{"compound": "KInS", "space_group": "#11", "system": "(001) plane strained biaxially by +3%, remaining dimensions unchanged", "method": "HISS+SOC", "calculated smallest direct gap [eV]": 2.077}
{"compound": "tetragonal scheelite BiVO4", "system": "uniaxial strain ε = +2% along [001]", "method": "RS-DDH", "calculated smallest direct gap [eV]": 3.498}
{"compound": "ordered CdS0.5Te0.5", "space_group": "#156", "method": "r2SCAN meta-GGA", "calculated smallest direct gap [eV]": 0.483}
{"compound": "K4InI3Br2", "space_group": "#12", "method": "DD-r2SCANH", "calculated smallest direct gap [eV]": 4.629}
{"compound": "BeCdZn3Se5", "space_group": "#44", "method": "r2SCAN meta-GGA", "calculated smallest direct gap [eV]": 1.856}
{"compound": "AgSnGaF6", "space_group": "P312", "system": "at 15 GPa", "method": "DD-r2SCANH", "calculated smallest direct gap [eV]": 4.624}
{"compound": "ScTlS2", "space_group": "#166", "method": "HSE06 hybrid DFT", "calculated smallest direct gap [eV]": 2.611, "hole mass (harmonic mean over directions) [m_e]": 0.313}
{"compound": "SrOCl", "space_group": "#12", "system": "constrained to the CaOCl lattice", "method": "r2SCAN+rVV10", "calculated smallest direct gap [eV]": 3.821}